First-principles data

formula; symmetry; case; functional; remark; result
Ta2Pt9Ag; P4/mmm; neutral Pt vacancy (site 3 of 4), 24-atom cell, from the pure elements; r²SCAN-L; doubtful: it includes the strain energy of another functional's geometry; E_f 1.54 eV
Ti2V3Mo2; C2/m, monoclinic; -; r²SCAN+SOC; -; near-Fermi-level density of states (DOS, window half-width ≈ 0.4 eV) 1.320 states/eV per atom
ScNi2P2; P-3m1, trigonal; -; PBEsol+DMFT; -; "largest persistent d-electron local moment in the paramagnet 0.081 μ_B; highest instantaneous on-site magnetic moment of the d electrons 1.020 μ_B"
GaAl3P3Sb; P3m1, trigonal; zinc-on-gallium substitution, site fraction 1/4; hybrid DFT (HSE06); doubtful; "theoretical max. energy gap near E_F 0.824 eV; total spin magnetic moment of the cell 0.000 μ_B; maximum site-projected spin moment 0.000 μ_B"
(1 1 0) CaScAuTe3 surface; P2_1/m, monoclinic; 10.9 Å thick film; hybrid DFT (HSE06); -; electron affinity (EA) 3.49 eV
Sr2PdIn2; C2/m; (001) surface, 11.0 Å film; hybrid DFT (HSE06); -; theoretical energy band gap 0.00 eV
Co2Pt3Ni4; C2/m, monoclinic; -; DFT (r2SCAN); -; K_0 229 GPa
(1 0 0) NpOSe surface; P4/nmm, tetragonal; 5.7 Å thick film; DFT (PBEsol); doubtful; theoretical energy band gap 0.00 eV